According to r2SCAN+rVV10 with HSE06 band edges, lithium incorporated on the cadmium sublattice in CdS (cadmium sulfide) in P63mc (Wyckoff position 2b at (1/3, 2/3, 0.83), growth conditions that minimize the defect formation energy) has a formation energy in the +1 charge state with the Fermi level at the valence band maximum of 1.10 eV, a formation energy in the 0 charge state with the Fermi level at the valence band maximum of 1.17 eV and a formation energy in the -1 charge state with the Fermi level at the valence band maximum of 1.51 eV.
According to r2SCAN+rVV10 with HSE06 band edges, carbon incorporated on the oxygen sublattice in Sn2(SO4)3 in P-1 (Wyckoff position 2i (0.31, 0.77, 0.03), at the chemical potential limit that most favours the defect) (remark: further charges may be stable) has a formation energy in the 0 charge state with the Fermi level at the valence band maximum of 4.64 eV, a formation energy in the -1 charge state with the Fermi level at the valence band maximum of 6.90 eV and a formation energy in the -2 charge state with the Fermi level at the valence band maximum of 9.55 eV.